Simulation summary

Ca2F3Cl in #160, pressure: 2 GPa / DFT (PBE) / cell length a: 3.861 Å / cell length c: 23.35 Å / mass density: 2.853 g cm⁻³ / mean nearest-neighbour (NN) spacing: 2.363 Å / minimum first-shell coordination distance d_min of Ca: 2.245 Å / largest Ca–ligand distance in the first coordination shell: 2.529 Å
ordered In0.4Ga0.6Sb in #119, (001)-plane biaxial strain: +0.8% / PET-OMat-S+D3(BJ) (machine-learned potential) / strain-induced change in total energy: 0.726 meV per atom / direction-averaged in-plane stress σip (positive for tension): 0.453 GPa